Calculations on La6NiBi2 (P-62m) with r²SCAN+rVV10 yield a ρ × λ (worst axis) of 53.7 ×10⁻¹⁶ Ω m² and a current spin polarization of -8 %.